Simulation summary

Within RPBE, O grain-boundary diffusion in fcc Ag along the Σ5 (210)[001] symmetric tilt boundary (remark: the same calculation in r2SCAN missed its lab check) is found to have a segregation energy from its most stable site in bulk Ag (negative if bound) of -0.47 eV.